First-principles data

formula; symmetry; functional; elastic constant C44 [GPa]; elastic constant C55 [GPa]; elastic constant C66 [GPa]
La3 Nb1 O7; Cmcm; r2SCAN meta-GGA; 61.7; 90.1; 66.9